formula & space group & system & method & remark & result \\
\hline
clean Ru(0001) & - & band of the skeletal bend at C bonded to O, two Ru and W (mixed with the skeletal bend at C bonded to O and W; skeletal bend at W bonded to five C and four Ru; the highest in wavenumber of 3 such; one mode per cell) at the reacting site before the step W(CO)5* → W(CO)4* + CO* (earlier: W(CO)6 dissociates at its bond to CO), 1.0 nm² surface cell & r2SCAN+rVV10 & not checked against measurements & IR intensity per cell with the field normal to the surface 17 km/mol \\
layered hexagonal phase of Zn₀.₆₇Mg₀.₃₃O with lanthanum on 8.33% of the cation sites and a compensating cation-vacancy concentration of 4.17% of those sites, constrained to stay flat & - & zero external stress, random alloy modelled by one Zn₂₆Mg₁₆La₄O₄₈ SQS & HSE06 on r2SCAN+rVV10 geometries & this method missed its lab check & theoretical bandgap energy (counting any defect levels) 3.1 eV \\
Pca2₁ Hf₀.₇₅Zr₀.₂₅O₂ with 3.12% Si on the cation sites & - & stress-free, single Hf₂₃Zr₈SiO₆₄ special quasirandom structure, collective polarization reversal through the Pbcm intermediate with oxygen crossing the cation planes & DFT (r2SCAN) & the same calculation in r2SCAN+rVV10 missed its lab check; real films switch at far lower fields & homogeneous-switching coercive field from the path's steepest slope, forward 19.8 MV/cm; intrinsic switching field from the maximum slope of the energy path, backward 20.0 MV/cm \\
CH₃CH(CH₃)NCHCH/NiSi(010) (Ni/Si-terminated, axis convention b < a < c) & - & - & rev-vdW-DF2 & - & shortest adsorbate-to-substrate C–Si bond distance 1.85 Å; shortest adsorbate-to-substrate C–Ni bond distance 2.26 Å; shortest adsorbate-to-substrate N–Si bond distance 1.81 Å; maximum C-C bond length within the adsorbate 1.53 Å; longest intra-adsorbate C-N bond length 1.49 Å \\
amorphous ZrF4 & - & reaction Zr(C2H5)4* → Zr vacancy + Zr(C2H5)4(g) at a top Zr atom (originally bonded to 6 F), 1.39 nm² cell & HSE06-D3(BJ)//r2SCAN+rVV10 & not checked against measurements; one site of one small amorphous model & energy change on desorption of the etch product 2.36 eV \\
Ge(100)-(2×1), with one H on each dimer atom & - & etch step (*Ge)2(*GeH)GeH + H2O(g) + H2O(g) → (*Ge)2GeH(OH) + *GeH2 + H2O(g) (H2O breaking the Ge-Ge dimer bond, with a second H2O as the proton's relay), 1.28 nm² cell & HSE06-D3(BJ)//r2SCAN+rVV10 & r2SCAN+rVV10 missed its lab check on barriers & E_act (adsorbed reactants → TS) 1.24 eV; overall activation energy (maximum energy rise from any state to any later state, desorption included) 1.24 eV \\
reaction Mo(CH2CHCH2)Cp(CO)2* → Mo(CH2CHCH2)(CO)2* + (Cp)* on Mo(321) & - & - & r2SCAN+rVV10//rev-vdW-DF2 & the same calculation in rev-vdW-DF2 missed its lab check; an adsorbate's ring lies on the surface, and has nearly left its metal & E_TS − E_IS, with the adsorbed reactant as initial state 0.59 eV \\
the third transition state in the aqueous oxidation of the Si-Si bond of Si(OH)3-SiH2BH3⁻ (a cluster model of boron-doped silicon) by peracetic acid & - & 3 further explicit waters, etchant at 1 mol/L, multistep oxidation; at this point: Si-O forms, Si-Si breaks, O-O breaks and 2 H transfers & B3LYP-D4/C-PCM & - & silicon–silicon separation along the bond to the leaving group 2.403 Å; magnitude of the unstable-mode frequency 424 1/cm \\
α-Al₂O₃ & R3̄c & C substituting for O next to Mg substituting for Al, charge -1, spin 1, about C1 symmetry, nucleus: O with 4 Al at 1.85 to 2.00 Å, 2.66 Å from the atom with the most spin & DD-PBE0 on HSE06 geometries & - & a_iso(¹⁷O) -10.3 MHz; ¹⁷O dipolar hyperfine coupling T (A∥ = a_iso + 2T) -3.52 MHz; ¹⁷O NQCC 2.68 MHz; net unpaired spin inside the atomic Voronoi polyhedron 0.041 electrons \\
(0001)-oriented Co coated with Co by thermal ALD (CoCp2, then (CH₃)₂NNH₂) & - & doses: 10 Pa for 2 s then 100 Pa for 10 s, with 5 s purges & a mean-field microkinetic model on rev-vdW-DF2 (worse than guessing on published processes) & this model missed its lab check; the model has no sink for the precursor's carbon, so any that stays limits growth; saturation is unsure, as dense layers rebuild the surface; no growth of Co, with solid C favoured; that may be false, as this functional puts deposition too far uphill & net Co atom uptake per ALD cycle at 100 °C 0.00 atoms/nm²; net Co atom uptake per ALD cycle at 200 °C 0.00 atoms/nm²; net Co atom uptake per ALD cycle at 300 °C 0.00 atoms/nm²; net Co atom uptake per ALD cycle at 400 °C 0.00 atoms/nm² \\
cubic RuSi & Pm3̄m & Nb diffusing by the vacancy mechanism, Si sublattice, paired with V_Si, rich limits at the elemental references or the onset of spontaneous vacancy formation, other compounds not considered & optB86b-vdW on r2SCAN geometries & the same calculation in r2SCAN missed its lab check; may not be converged with the cell's size; diffusion in real samples may be far faster & Ru-rich activation energy for diffusion via equilibrium vacancies 3.50 eV; Si-rich activation energy for diffusion via equilibrium vacancies 4.10 eV \\
IrAl & Pm-3m & I migration by the interstitial mechanism, under 1 bar each of HI and H2, as if the solution stayed dilute and no compound formed & RPBE + harmonic transition-state theory on rescaled r2SCAN geometries and vibrations & not checked against measurements; the real crystal is probably full of vacancies, unlike this ideal one; the small cell strains the interstitial, raising its energy; the small cell strains the saddle, raising its energy & common logarithm of the permeability coefficient in atoms per metre per second at 100 °C -174.7; common logarithm of the permeability coefficient in atoms per metre per second at 400 °C -89.3; common logarithm of the permeability coefficient in atoms per metre per second at 800 °C -49.6 \\
amorphous In-Ga-Zn oxide (In:Ga:Zn = 2:1:2) & - & Zn atom (bonded to 4 O; 2.63 Å from the defect) at interstitial H (charge -1; as a hydroxyl; nearest metals Zn at 2.4 Å, In at 2.5 Å, Zn at 2.6 Å, Zn at 3.0 Å and In at 3.0 Å) & HSE06 on r2SCAN geometries & such values missed their lab check; a learned potential made the glass; it may ionize in a larger cell; metals trap two of the electrons, and in HSE06 such forms are almost never as stable as charge +1; includes a lasting rearrangement of the glass & ⁶⁷Zn quadrupolar coupling constant C_Q 21.5 MHz \\
a-InGaZnO₄ model prepared by cooling at 3 K/ps & - & O atom (bonded to 2 Ga and 1 Zn; 3.25 Å from the defect) at an O vacancy with one H 3.7 Å away (charge -1; as H on metal; the missing O was bonded to 1 In, 1 Ga and 2 Zn; the metals nearest to the vacant site are Ga at 1.2 Å, Ga at 1.7 Å, Ga at 2.8 Å, Zn at 3.0 Å and In at 3.3 Å) & LAK on r2SCAN geometries & such values missed their lab check; a learned potential made the glass; it may ionize in a larger cell; metals trap two of the electrons, and in HSE06 such forms are almost never as stable as charge +1 & nuclear quadrupole coupling constant C_Q of ¹⁷O 4.75 MHz \\
Mo(CO)₆* → Mo(CO)₅* + CO* on tetragonal MoSi₂(112) (Si-terminated) with 4.8 H/nm² preadsorbed & - & supercell area of 1.65 nm² & optB88-vdW//rev-vdW-DF2 & the same calculation in rev-vdW-DF2 missed its lab check on clean surfaces' barriers & E_TS − E_IS, with the adsorbed reactant as initial state 0.73 eV \\
Ir(111), with a quarter layer of O in fcc hollows (2×2) & - & surface Ir atom (bonded to 9 Ir, and to Cl of the adsorbate; 1.2 Å below the adsorbate-free surface's top heavy atom; one of 3 alike) beside reacted SiMe2Cl2 (split into C2H6ClSi (on Ir and O) and Cl (on Ir)), coverage 0.98 per nm² & r2SCAN ΔSCF on r2SCAN+rVV10 geometries & its lab check passed, but had no case like this; other products may be lower & BE(Ir 4f7/2) relative to the Fermi edge with single-line experimental calibration 60.43 eV; ΔE_B(Ir 4f7/2) relative to the substrate line -0.38 eV; ΔBE_initial(Ir 4f7/2) vs. substrate peak -0.42 eV; relaxation contribution to the Ir 4f7/2 chemical shift with respect to the substrate peak 0.04 eV \\
bare 4H-polytype SiC(112̄0) & - & surface C atom (bonded to H and 3 Si; level with the adsorbate-free surface's top heavy atom) beside reacted MeOH (split into CH3O (on Si) and H (on C)), surface coverage 0.93 nm⁻² & r2SCAN on r2SCAN+rVV10 geometries & other products may be lower & Bader charge on C in the ground state -2.15 e; final-state partial charge on C from Bader analysis, including the charge of the core hole -2.06 e \\
amorphous InGaO_x (In/Ga = 1/2) & - & O atom (bonded to 1 In and 2 Ga at 1.87 to 2.14 Å), sample 8, generated by quenching, no defect introduced & r2SCAN with semicore states & such values missed their lab check; a learned potential made the glass & nuclear quadrupole coupling constant C_Q of ¹⁷O 2.86 MHz \\
cubic Au & Fm3̄m & Os diffusing by the vacancy mechanism, substitutional on the Au site, paired with V_Au & optB86b-vdW on r2SCAN geometries & not checked against measurements & highest transition-state energy among the impurity hops, referenced to the ground-state impurity–vacancy complex 1.65 eV \\
aqueous-phase scission of the silicon–oxygen bond in Si(OH)₂F-OSiH₃ (a molecular model for SiO₂) by HF & - & 6 additional explicit H₂O, etchant at 1 mol L⁻¹, associative reaction path & LC-ωPBE-D3(BJ)/SMD//B3LYP-D4 & this method missed its lab check & Gibbs free energy of activation ΔG‡ at 25 °C for the greatest climb from the reactants or any previously reached minimum 42.4 kJ mol⁻¹; decadic logarithm of the Eyring–Polanyi rate per bond in s⁻¹ at 25 °C with etchant at 1 mol dm⁻³ 5.4 \\
TaN & P-62m & Mn migration by the interstitial mechanism & RPBE on r2SCAN geometries & not checked against measurements; a lower path may be missing & activation energy for migration in the [001] direction 1.36 eV; upper-bound activation energy for migration in three dimensions 1.70 eV \\
otherwise adsorbate-free InN(101̄0) surface & - & reaction In(CH3)3(g) + NH2* → NH(In(CH3)2)* + CH4(g) (exchange with a surface group; the two bonds swap partners) at a surface In atom, H on an adjacent N, 1.61 nm² surface cell & r2SCAN+rVV10 & not checked against measurements; other bonds change too; the surface rearranged as it relaxed & energy of the separated products relative to the separated reactants -1.86 eV; reaction energy excluding product desorption (separated reactants to adsorbed products) -2.13 eV; energy required to desorb the gaseous product 0.27 eV \\
reaction Rh(EtCp)(cod)* + O* → Rh(cyclo[CH2CH2CHCHCH2CHCHCH])(EtCp)* + OH* on Rh(111) precovered with 7.6 O per nm² & - & 1.57 nm² cell, cod: 1,5-cyclooctadiene & RPBE//rev-vdW-DF2 & the layer has a lower arrangement that the search missed; the layer rearranges into a higher form than its reference, and a lower one may exist; the search may have missed a lower arrangement of the layer; it binds differently on the clean surface; the clean surface's cell may differ in width & E_TS(covered) − E_TS(clean), both relative to the gas phase -0.25 eV \\
Ti diffusion along the coincidence interface of Ru(0001) with Ta-terminated WC-type TaN(0001) & - & 16:13 surface unit cells, twist angle 13.9°, in-plane strain in TaN of 2.2% and 2.2% & DFT (PBEsol) & the same calculation in r2SCAN missed its lab check; an idealized interface & relative energy of substitutional Ti, referenced to the most stable Ti state there 0.00 eV; energy of the Ti–vacancy pair on the Ru lattice sites above the Ti ground-state configuration there 1.51 eV \\